DFT results

With r2SCAN+rVV10, we obtain for ordered K0.5Na0.5GaTe2 [C2/c] a net magnetic moment μ of 0.0 μB per atom. With an optimally tuned hybrid with spin-orbit coupling, we obtain for AsON [I212121] a calculated Eg of 4.7 eV. With RPBE, we obtain for ordered CoGe0.5Si0.5 [P21] (compare: mixture) a volume V from the Hammer–Hansen–Nørskov functional (RPBE) of 11.90 Å3/atom and a RPBE enthalpy of formation ΔHf at 0 K of -0.321 eV atom⁻¹. Calculations on CdSb2O6 [P-31m] with r2SCAN+rVV10 yield a net magnetic moment μ of 0.0 μB per atom. Calculations on beta''-alumina-type Al10NiNa2O17 with r2SCAN yield a modulus of rigidity (G) of 86 GPa and a Young's modulus of 218 GPa. Calculations on GdLiSi2N4 [Pca21] with an estimate of Ce³⁺'s light (r2SCAN+U ΔSCF and a learned potential's force constants, scaled to measurement) yield an estimated photon energy of 5d → 4f emission from trivalent cerium of 2.07 eV. Calculations on W8Ti2CsSi20N40 [Pm] with r2SCAN yield a calculated density of 4.95 g cm⁻³, an energy above the convex hull of competing phases of 24 meV atom⁻¹ and a Fermi-level density of states of 0.07 per eV per atom. With r2SCAN, we obtain for KAgZrSeS2 [P21/m] a bulk elastic modulus of 35 GPa. Calculations on AlHgCuTe3 [C2221] with HSE06 yield a calculated Eg of 1.3 eV. With r2SCAN, we obtain for Ta5Hf4NaC8Sb2 [R-3m] a cell volume per atom of 14 Å3/atom. With r2SCAN (on a learned potential's structures, which DFT didn't relax again where its forces were small, with any size correction from that potential's own relaxations), we obtain for ZnWO4 [P2/c] (ion: O, by: vacancy, directions: 1) (remark: here with no correction for the supercell's size) an activation energy for oxygen migration by the vacancy mechanism along the most favourable path of 0.93 eV. With HSE06, we obtain for ReNb3La12O28 [Pm] a calculated Eg of 1.9 eV.